formula  symmetry  system  theory  remark  result
SrNi2Si2N  I4/mmm  +2% uniaxial strain along [100]  r²SCAN-L  -  mean atomic volume 15 A^3/atom
TlMgGaCl6  P312  -  r²SCAN  -  min. optical phonon freq. at Γ (imag. as negative) 41.86 cm-1; average high-frequency dielectric constant 3.053; zero-frequency electronic refractive index (directional average) 1.747; birefringence (n_e − n_o) 0.009
MgCuF4  P21/c  on the lattice of MgAgF4  HSE06  -  total magnetic moment per atom 0.2 μ_B/atom
RbNaTeBr6  P312  -  PET-MAD-S 1.6 (machine-learned potential)  without LO-TO splitting  maximum zone-center phonon frequency (no LO-TO splitting) 206 cm-1